Ag3Cu2 in R-3m, no. 166 was studied in vdW-DF3-opt2, where its density of states within about 0.4 eV of the Fermi level equals 0.286 states/eV per atom.

Within PBEsol, the (110) surface of HfZr4Ag in P4/mmm (8.8 Å film) is found to have a density of states within about 0.2 eV of the Fermi level of 1.411 states/eV per atom.

Within HSE06, the (010) surface of Au4Al in Cmmm (19.5 Å film) is found to have a work function of 4.94 eV.

Ga_Al (next to 3 Mg and 6 Y) in MgYAl in P31m, no. 157 (1 out of 9) was studied in r2SCAN, where its density of states within about 0.4 eV of the Fermi level equals 0.319 states/eV per atom.

Pt_Ru in Mo2Ru3Ni3 in P-6m2, no. 187 (1 out of 9) was studied in PBEsol, where its density of states within about 0.4 eV of the Fermi level equals 0.815 states/eV per atom.

Nb6Co5Rh in C2/m was studied in PBEsol (remark: doubtful: the cell and its end members may not have kept one structure), where its energy of mixing from NbRh and NbCo in the P2/m structure equals 10.75 meV/atom.

A (100) slab of Ag5Se2S in Imm2, no. 44 (slab thickness = 6.6 Å) was studied in r2SCAN, where its density of states within about 0.2 eV of the Fermi level equals 0.373 states/eV per atom.

Neutral Vac_Al (site 2 of 3) in Ga3Al4BN8 in Cm, no. 8 (supercell size: 32 atoms) was studied in r2SCAN, where its mean outward shift of the defect site's first shell of neighbours equals 0.168 Å.

Within PBEsol, Fe_Co in YCoAl5 in P4/mmm, no. 123 (Fe doping level: 25%) is found to have a density of states within about 0.4 eV of the Fermi level of 0.327 states/eV per atom.

Within HSE06, a (110) slab of TiV2Cr in P4/mmm, no. 123 (slab thickness = 6.2 Å) (remark: doubtful: it includes the strain energy of another functional's geometry) is found to have a surface energy of 2.47 J/m2.

Re_Ru in pyrochlore Ca2Ru2O7 (1 out of 8) was studied in r2SCAN, where its spin polarisation near the Fermi level equals -9.69 %.

A (010) slab of Pb2Cd2S3Te in Cm, no. 8 (slab thickness = 6.1 Å) was studied in r2SCAN (remark: doubtful: the cells may differ in a second way, such as a distortion that only some of them made, so their differences needn't come from the stated change), where its surface energy equals 0.30 J/m2.

Within WC, neutral Pt_La in La3Pt2In3 in P-62m, no. 189 (24-atom supercell, elemental reference states) (remark: doubtful: it includes the strain energy of another functional's geometry) is found to have a formation energy of 2.52 eV.

A neutral O vacancy (site 2 of 2) in Sr2CdO3 in Immm (30-atom cell) was studied in HSE06, where its calculated widest gap near the Fermi level equals 2.056 eV and its calculated gap between filled and empty levels equals 2.056 eV.

Hf5TiPdSb in Pmm2 was studied in r2SCAN, where its volume equals 20.0 Å³/atom.

Within WC, Pt_Zn in chalcopyrite zinc silicon phosphide in I-42d, no. 122 (Pt doping level: 25%) (remark: doubtful) is found to have a net spin moment of the cell of 0.270 μB and a largest spin moment on one atom of 0.071 μB.

BaSrSn2N4 in I-4, no. 82 was studied in HSE06, where its volume equals 17.7 Å³/atom.

A (110) slab of V5Pd in C2/m, no. 12 (slab thickness = 11.4 Å) was studied in MS-PBEl, where its density of states within about 0.2 eV of the Fermi level equals 0.950 states/eV per atom.

Within rVV10, In_Mo (site 2 of 2) in TaMo3Se6Te2 in P-6m2, no. 187 (In doping level: 16.7%) is found to have a density of states within about 0.4 eV of the Fermi level of 0.368 states/eV per atom.

ScAlTiO5 in Cmc2_1, no. 36 was studied in vdW-DF2, where its calculated widest gap near the Fermi level equals 3.293 eV and its calculated gap between filled and empty levels equals 3.293 eV.

BaMnP in P4/nmm, no. 129 was studied in HSE03, where its calculated band gap equals 0.00 eV.

Within r2SCAN, Sc_Lu in lutetium orthovanadate in C2/c, no. 15 (1 out of 4) is found to have a substitution energy of 0.78 eV.

Within PBEsol, MgCd3Cu6Si2 in P3m1 (remark: doubtful) is found to have a density of states within about 0.4 eV of the Fermi level of 0.217 states/eV per atom.

6H-PbI2 in P3m1 was studied in PBE0@PBE, where its calculated smallest direct gap equals 3.629 eV. Experimentally, PbI2 (P-3m1) has a band gap of 2.32 eV (298 K, direct).